r²SCAN+rVV10 gives CsAuH₄ [No. 140] a magnetic moment of 0.0 μB/atom.
r²SCAN+D4 gives Ti2Te3 [R3m] (remark: the magnetic order is undecided) a maximum magnetic moment on an individual atom of 0.90 μB, a saturation magnetization of 0.18 T, an abs(P(E_F)) of 81 % and an energy by which FM order is favored over the best competing order of 2.2 meV per magnetic atom.